| Formula | Symmetry | System | Functional | Remark | Result |
|---|---|---|---|---|---|
| bixbyite In2O3 | Ia-3, cubic | Ge-Si pair (Ge_In–Si_In), charge +2, on the In site with 6 O at 2.13 to 2.23 Å, atom: Si with 4 O at 1.66 to 1.70 Å, part of the defect | r2SCAN ΔSCF | such values missed their lab check; the frozen core may make Si's shifts 10 to 20% too large | Si 2p core-level binding energy shift relative to substitutional Si on the In site in charge state +1 -0.25 eV; Si 2p initial-state CLS vs. Si_In (q = +1) -0.56 eV; final-state relaxation contribution to the Si 2p BE shift (reference: Si on the In sublattice at charge +1) 0.31 eV |
| orthorhombic Pbcn Hf0.5Zr0.5O2 | - | in-plane lattice fixed to the polar phase's (111) plane at +3% biaxial strain, most stable orientation of this phase, one Hf16Zr16O64 special quasirandom structure | r2SCAN+rVV10 | - | average Bader charge per Hf atom 2.74 e; average Bader charge per Zr atom 2.70 e; average Bader charge per O atom -1.36 e |
| Mo | Im-3m, cubic | selenium on the molybdenum sublattice at the γus configuration for (112) slip by 1/2[11-1] | PBEsol on r2SCAN geometries | not checked against measurements | ΔE_seg (site adjacent to the fault plane, nearest position, negative = segregation favored) -1.246 eV |
| wurtzite GaN in which Mg replaces 2.08% of the cations and O replaces 2.08% of the anions | - | no applied stress, one quasirandom Ga47MgN47O supercell, single-domain homogeneous reversal by way of the h-BN-type structure | r2SCAN+rVV10 | this method missed its lab check; real films switch at far lower fields | forward-switching intrinsic Ec, from the steepest gradient of the energy–polarization path 40.2 MV/cm; backward-switching intrinsic Ec, from the steepest gradient of the energy–polarization path 40.1 MV/cm |
| gas-phase reaction Si(CH3)3(N(CH3)2) → Si(CH3)3(N(CH2)(CH3)) + H | - | - | a collision-limit estimate on ωB97M-V//PBE0-D3(BJ) with Lindemann falloff | not checked against measurements | log₁₀ kub (s⁻¹), upper bound at T = 300 °C and p(N2) = 100 Pa -16.8 |
| 4H-SiC | P63mc, hexagonal | O dopant on a C site (O_C), C_h site, net magnetic moment 0 μB when the charge is +2 and 1 μB when it is +1 | HSE | such values missed their lab check | emission FWHM at 0 K for hole capture in charge state +1 0.37 eV |
| clean cobalt (0001) surface | - | ordered monolayer of the phosphonic acid C12H27O3P (R-PO(OH)2 → RPO3H* + ½ H2, R = dodecyl) | rev-vdW-DF2 | this kind of calculation missed its lab check | most stable coverage by energy per molecule (among 3.17, 3.81 and 4.76) 3.17 molecules/nm² |
| H2S adsorbed on silicon (100)-(2×1) terminated with one Cl per dimer atom | - | adsorbed without dissociation, 0.85/nm² | RPBE-D3//r2SCAN+rVV10 | not checked against measurements | adsorbate binding energy Eb (more negative = stronger binding) -0.16 eV |
| CHC(a) → C2(a) + H(a) on the Si-terminated (112) face of the tetragonal polymorph of MoSi2 | - | - | harmonic transition-state theory on optB88-vdW//rev-vdW-DF2 | the same calculation in rev-vdW-DF2 missed its lab check on barriers | log10 of the rate constant of the forward reaction in s⁻¹ at 200 °C -6.7; log10 of the rate constant of the forward reaction in s⁻¹ at 300 °C -3.2; log10 of the rate constant of the forward reaction in s⁻¹ at 400 °C -0.7; log10 of the site-normalized backward rate constant in s⁻¹ at unit coverages, 300 °C 4.4 |
| a-La2Si2O7 | - | reaction La-O + HF → La-F + H-O of one molecule with one La-O bond, 3-bond average, typical sites | rev-vdW-DF2 on r2SCAN+rVV10 geometries | the same calculation in r2SCAN+rVV10 missed its lab check on reaction energies; a learned potential made the glass; the search is unsure in glasses with a metal; many such bonds gave no path | energy of the product minus that of the free molecule plus the empty glass -0.54 eV |
| gaseous SnH2(NHMe2) | - | name: (dimethylamine)dihydridotin | ωB97M-V//ωB97X-D3(BJ) | - | Sn 5p weight in the excess-electron MO of the fragmented anion 100 %; RMS radius of the excess-electron orbital in the fragmented anion 2.1 Å |
| a-InGaZnO (In:Ga:Zn = 1:1:2) | - | O atom (neighbours Zn at 1.88 Å (which has 3 O), Zn at 2.09 Å (4 O), In at 2.13 Å (5 O), In at 2.26 Å (6 O); 2.23 Å from the defect) at an O vacancy (charge +2; the missing O was bonded to 1 Ga and 2 Zn; nearest metals Zn at 1.9 Å, Zn at 2.1 Å, Ga at 2.6 Å, Ga at 3.1 Å and Zn at 3.2 Å), broadening = 1 eV, energy calibrated to expt. ZnO peak | LAK with a full core hole on r2SCAN geometries | such values missed their lab check; a learned potential made the glass | O K-edge onset energy (σ = 0.25 Mb) 531.28 eV; centroid energy of the O K-edge absorption spectrum between 528 and 548 eV 538.45 eV; O K-edge NEXAFS peak position (1st of 3) 532.4 eV; O K-edge XAS peak position (peak 2 of 3) 537.1 eV; O K-edge XANES peak position (peak 3 of 3) 541.8 eV |